Computed values

the aqueous cleavage of the Si-Ge bond of Si(GeH3)3-GeH3 (a cluster model of SiGe) by HF, 3 further explicit waters, etchant at 1 mol/L, associative path by PBE0-D3(BJ)/SMD//B3LYP-D4 (remark: this method missed its lab check; the change with temperature is unreliable; rough, as its top isn't a saddle; ωB97M-V's barriers for Ge and SiGe are far above those from measured etch rates) -> lg(k/s⁻¹) per bond from Eyring theory at 80 °C and c(etchant) = 1 mol/L -8.1